First-principles data

* C2HgN2Se2 (space group C2/m): HSE06+D3 mean atomic volume 23.1 Å3/atom
* SrAu2Ga2 (space group P4/nmm): LDA mean atomic volume 20.5 Å3/atom